Simulation summary

We ran rSCAN on TaP (I41md) (remark: doubtful: it includes the strain energy of another functional's geometry) and found that its relative energy E_rel vs. the WC-type polymorph is -6.08 meV atom⁻¹.
We ran DFT-r2SCAN on cubic WP (tungsten monophosphide) (#216) (remark: doubtful: it includes the strain energy of another functional's geometry) and found that its relative energy E_rel vs. the WC-type polymorph is 966.6 meV atom⁻¹.
We ran TPSS on hexagonal MoP (molybdenum monophosphide) (#194) (initial structure: wurtzite) (remark: doubtful: it includes the strain energy of another functional's geometry) and found that its relative energy E_rel vs. the WC-type polymorph is 704.2 meV atom⁻¹.
We ran DFT-PBEsol on NbN (Fm-3m) (remark: doubtful: it includes the strain energy of another functional's geometry) and found that its relative energy E_rel vs. the WC-type polymorph is 163.4 meV atom⁻¹.